DFT results

We ran DFT-r2SCAN on AgNiSe2O6 (P21/c, no. 14) and found that its magnetization M is 0.10 μ_B/atom.
We ran DFT-r2SCAN on Ti2CoO5 (Cmcm, no. 63) and found that its magnetization M is 0.00 μ_B/atom.
We ran r²SCAN+U on OsMnLaO6 (P312, no. 149) and found that its magnetization M is 0.00 μ_B/atom.
When WCrHoO6 (Pna21, no. 33) is calculated with r²SCAN+U (remark: 4f moments left out), the magnetization M is 0.00 μ_B/atom.
We ran DFT-PBE on Ni3Na5H12 (Im-3m, no. 229) and found that its magnetization M is 0.00 μ_B/atom.
We ran r²SCAN+rVV10 on Os2OCl8 (P-1, no. 2) and found that its magnetization M is 0.00 μ_B/atom.
When NbCoO4 (I41md, no. 109) is calculated with DFT-r2SCAN, the magnetization M is 0.00 μ_B/atom.
We ran DFT-r2SCAN on LaFeSbO6 (P1) and found that its magnetization M is 0.00 μ_B/atom.
We ran DFT-PBE on HBSO5 (I212121, no. 24) and found that its magnetization M is 0.00 μ_B/atom.
We ran DFT-r2SCAN on PtMg2 (P-62m, no. 189) and found that its magnetization M is 0.00 μ_B/atom.
When YLiSe2 (R-3m, no. 166) is calculated with r²SCAN+D4, the magnetization M is 0.00 μ_B/atom.
When Fe3NdSr2O9 (P-3c1, no. 165) is calculated with r²SCAN+U (remark: 4f moments left out), the magnetization M is 0.00 μ_B/atom.